Computed values

## O$_{6}$OsSr$_{2}$ (#147), $\mathrm{Y_{Sr}}$, 1 in every 6 substituted
DFT-r2SCAN results
theoretical largest gap near E$_{F}$: 1.254 eV
theoretical occupied-unoccupied gap: 0.000 eV